DFT results

| Crystal | Space group | Theory | Deformation potential Ξ of the conduction band [eV] |
|---|---|---|---|
| SSeSr2 | R-3m, no. 166 | strained cells' levels (r2SCAN, without spin-orbit coupling) | 3.9 |